YScNi2Ga10 (Pmmm), +3% shear strain between [100] and [001]
functional: DFT (LDA)
mean nearest-neighbor separation: 2.531 Å
smallest first-neighbour distance of scandium: 2.815 Å
longest Sc–neighbour distance in the first coordination sphere: 2.912 Å

GeBi2Te4, 2D form
functional: DFT-r2SCAN
direction-averaged hole mass mh (harmonic mean): 0.487 m_0

ordered Sn0.25Si0.75 (P-4m2), +1.5% (001) biaxial strain
functional: DFT-r2SCAN
theoretical bandgap: 0.53 eV

ordered AlAs0.5Sb0.5 (R3m)
functional: GW (G0W0@PBE)
theoretical bandgap: 1.27 eV